Crystal & Space group & Case & Theory & Remark & Result \\
\hline
Sn5Sr3 & Cmcm & r2SCAN structure, axes b < a < c & GGA-PBEsol & - & v_F (Fermi-surface average) 4.74 ×10⁵ m/s \\
Ir(CH2CHCH2)(CO)2* dissociation into Ir(CH2CHCH2)(CO)* and CO* on Ir(111) & - & - & RPBE//rev-vdW-DF2 & this method puts whole depositions too far uphill & ΔE_rxn (species adsorbed separately) -0.46 eV \\
TaP (tantalum phosphide) & I41md & freestanding 0.43 nm (112) film, 4 atomic layers, unlike faces with the top one Ta-terminated & PBEsol on rescaled r2SCAN geometries & this method missed its lab check on elements' work functions & WF (avg. of top and bottom faces) 4.57 eV \\
an isolated pair of neutral N and Ir atoms & - & lowest electronic state found, the interaction energy over the bare nuclei's repulsion & scalar-relativistic r2SCAN & not checked against measurements & φ(r = 0.5 Å) 0.0523; φ(r = 0.6 Å) 0.0344; φ(r = 0.7 Å) 0.0221 \\
oxygen interstitial in low-density a-InGaZnO4 with a density of 5.24 g cm⁻³ & - & charge 0, as a peroxide ion, with O bonded to Ga at 1.93 Å, In at 2.28 Å, and O bonded to Zn at 1.96 Å, In at 2.22 Å & r²SCAN & a learned potential made the glass & length of the O-O bond 1.492 Å; highest harmonic vibrational frequency of the defect atoms (host fixed) 844 1/cm; ⟨q_Bader⟩ of those O atoms -0.70 e \\
amorphous Si3N4, surface groups: 4.3 NH2/nm² + 4.3 NH/nm² & - & (cyclopentadienyl)tris(dimethylamido)hafnium adsorbed on a full inhibitor layer of butyltrihydroxysilane (bound by Si(nBu)(OH)3 + NH2* → SiC4H11O3* + NH3; 3.4 per nm²), less one molecule per cell,, 1.16 nm² cell & ωB97M-V//r2SCAN+rVV10 & not checked against measurements; one patch of a glass that a learned potential made; the reference layer relaxed to a lower form; the slab has a lower form & molecular adsorption energy (negative if bound) -1.23 eV \\
intermediate in the aqueous cleavage of the Si-O bond of Si(OH)-O at a corner of the cage Si4O6, whose other corners bear H (a cluster model of SiO2) by acid hydrolysis with H3O⁺ & - & 3 further explicit waters, etchant at 1 mol/L, associative path; at this point: adduct & B3LYP-D4/C-PCM & - & Si-O bond distance (bond to the leaving group) 1.708 Å \\
gas-phase abstraction pathway from ZrCl4 + SiH3 to ZrCl3 + SiH3Cl & - & - & ωB97X-D3(BJ) & - & doublet TS entropy relative to isolated reactants (T = 298 K, p = 1 bar) -128.9 J/(mol K); ZPE(TS) − ΣZPE(isolated reactants) for the doublet path 7.6 kJ/mol \\
amorphous In-Zn-O with In:Zn = 2:1 & - & Zn atom (neighbours O at 1.90, 1.97, 1.99 and 2.02 Å; nearest metal Zn at 2.78 Å; 2.25 Å from the defect) at an O vacancy (charge +2; the missing O was bonded to 3 In and 1 Zn; nearest metals In at 2.1 Å, In at 2.2 Å, Zn at 2.3 Å, In at 2.7 Å and Zn at 3.2 Å) & LAK ΔSCF on r2SCAN geometries & not checked against measurements; a learned potential made the glass; includes a lasting rearrangement of the glass; without the cell's charged background, about 0.2 eV higher per unit of positive charge & Zn 2p core-level shift (CLS) from the mean Zn binding energy in the pristine film -0.23 eV \\
single iron adatom on an unsupported perfect monolayer of h-BN & - & - & RPBE on r2SCAN+rVV10 geometries & the same calculation in r2SCAN+rVV10 missed its lab check & depth of the deepest binding site below the free-atom energy (positive if bound) -0.15 eV; relative energy of the permeation transition state (reference: isolated atom) 4.75 eV \\
reaction Ru(dmpd)* → Ru(CH3C(CH)CHC(CH2)CH3)* + H* on Ru(10-15) & - & dmpd: 2,4-dimethylpentadienyl & rev-vdW-DF2 & this method missed its lab check & E_TS − E_IS, with the adsorbed reactant as initial state 0.86 eV \\
bare W(110) & - & reaction Mo(NtBu)2(NMe2)2 → Mo(NtBu)(NMe2)2* + NtBu* (Mo(NtBu)2(NMe2)2 = bis(tert-butylimido)bis(dimethylamido)molybdenum) at a full inhibitor layer of bis(dimethylamino)dimethylsilane (bound by SiMe2(NMe2)2 → SiC4H12N* + C2H6N*; 1.3 per nm²), 1.48 nm² cell & r2SCAN+rVV10 & not checked against measurements; from a constrained structure, not a true saddle; the inhibitors move aside, over an unknown barrier & E_TS relative to the separated reactants 3.91 eV; reaction barrier from the adsorbed state 4.68 eV; shift of the transition-state energy by the inhibitor, inhibited less uninhibited surface, each at its best site 9.08 eV \\
perovskite-phase SrHfO3 with La occupying 1 of the Sr sites and N occupying 1 of the O sites in 8 formula units & - & lowest arrangement found, stress-free, space group Pm & r2SCAN+rVV10 & not checked against measurements & normalised weight w_O at the conduction band edge 0.06 \\
gallium-doped Hf0.5Zr0.5O2 in the polar Pca2_1 phase, Ga on 6.25% of cation sites with compensating V_O on 1.56% of O sites & - & (001) film at +2% biaxial strain, one quasi-random Hf15Zr15Ga2O63 cell, uniform polarization reversal with oxygen crossing the cation planes, through Pbcm & GGA-PBEsol & not checked against measurements & polarization reversal barrier 159.8 meV per formula unit; energy difference between the reversed and initial states at fixed dopant positions 5.1 meV per formula unit; half the switched polarization along c 73.4 μC/cm² \\
gas-phase abstraction Pt(MeCp)(CH3)3 + CH3 → Pt(cyclo[C(CH2)CHCHCHCH])(CH3)3 + CH4 & - & - & PW6B95-D3(BJ)//ωB97X-D3(BJ) & the same calculation in ωB97M-V missed its lab check on activation energies & enthalpic barrier at 298 K from infinitely separated reactants along the doublet reaction path 30.9 kJ/mol \\
the gas-phase reaction Te(nPr)Cl → TeCl + nPr & - & - & a collision-limit estimate on ωB97M(2)//PBE0-D3(BJ) & not checked against measurements; spin-orbit coupling is treated only roughly & maximum possible log10 k∞ at 200 °C, k∞ in s⁻¹ -6.2; maximum possible log10 k∞ at 300 °C, k∞ in s⁻¹ -1.8; maximum possible log10 k∞ at 400 °C, k∞ in s⁻¹ 1.2 \\
gas-phase reaction SiH3(NHiPr) → SiH3 + NHiPr & - & - & a collision-limit estimate on r2SCAN-D4//PBE0-D3(BJ) & not checked against measurements & maximum possible log10 k∞ at 200 °C, k∞ in s⁻¹ -22.0; maximum possible log10 k∞ at 300 °C, k∞ in s⁻¹ -14.9; maximum possible log10 k∞ at 400 °C, k∞ in s⁻¹ -9.9 \\
gaseous SiH2Br & - & name: bromosilyl radical & binary-encounter-Bethe (BEB) theory on Hartree-Fock orbitals with an ωB97M-V threshold & not checked against measurements & total cross section for ionization by electron impact at 70 eV 8.13 Å²; total cross section for ionization by electron impact at 100 eV 7.51 Å²; total cross section for ionization by electron impact at 200 eV 5.53 Å²; total cross section for ionization by electron impact at 500 eV 3.05 Å²; total cross section for ionization by electron impact at 1000 eV 1.80 Å² \\
α-quartz SiO2(0001) with 9.7 F per nm² & - & etch step (*O)2SiF2 + ClF3(g) → (*O)SiF3 + *OClF2 (ClF3 breaking the Si-O back bond), 1.44 nm² cell & ωB97M-V//r2SCAN+rVV10 & r2SCAN+rVV10 missed its lab check on barriers; a lower path may exist; other bonds change too & reverse barrier 0.61 eV \\
OH-terminated amorphous HfO2 (6.7 OH nm⁻²) & - & reaction O-H* + Hf(MeCp)2Me2 → O-Hf(MeCp)2Me* + CH4 (Hf(MeCp)2Me2 = dimethylbis(methylcyclopentadienyl)hafnium) at a full inhibitor layer of acetic acid (bound by AcOH + OH* → C2H3O2* + H2O; 6.7 per nm²), less one molecule per cell,, 1.19 nm² cell & optB88-vdW//r2SCAN+rVV10 & not checked against measurements; a surface atom is drawn up, over an unknown barrier; an unconfirmed saddle; one patch of a glass that a learned potential made & E_TS relative to the separated reactants 0.33 eV; reaction barrier from the adsorbed state 1.38 eV; shift of the transition-state energy by the inhibitor, inhibited less uninhibited surface, each at its best site 0.92 eV \\
gas-phase dissociative electron attachment e⁻ + Rh(CO)(CNMe) → Rh(CNMe)⁻ + CO & - & CNMe: methyl isocyanide & CCSD(T)//ωB97X-D3(BJ) & not checked against measurements & minimum energy thermochemically required for the reaction at 0 K 0.77 eV \\
MoO2Cl2 on the Si(100)-(2×1):H surface, one H on every dimer atom & - & coverage 0.85 per nm², reacted: split into MoOHCl2 (with H from the surface, on Si) and O (on Si), 1 Mo-O bond opened & rev-vdW-DF2//r2SCAN+rVV10 & not checked against measurements; other products may be lower & adsorption energy with surface reaction, referenced to the gas-phase molecule (exothermic negative) -1.17 eV \\
gas-phase reaction Ni(vtms)(CO)3 → Ni(vtms)(CO)2 + CO & - & vtms: vinyltrimethylsilane & a collision-limit estimate on ωB97M-V//PBE0-D3(BJ) & not checked against measurements; at the collision or kT/h limit & maximum possible log10 k∞ at 400 °C, k∞ in s⁻¹ 13.1 \\
gaseous SiF2(OEt) & - & name: ethoxodifluorosilicon & B2GP-PLYP-D3(BJ)//ωB97X-D3(BJ) & not checked against measurements & ionization energy without geometry relaxation 9.24 eV; AIE 7.66 eV; vertical first electron affinity 1.06 eV; electron affinity E(optimized neutral) − E(optimized anion) 1.94 eV; vertical electron detachment energy of the anion 2.85 eV \\